RhPd, film with its surfaces parallel to the (11-20) planes, about 10 Å thick, with Au for the outermost Pd
functional: HSE06 hybrid DFT
work function: 4.88 eV

HfTi2Ga2 (P4/mbm)
functional: HSE06 hybrid DFT
calculated band gap: 0.00 eV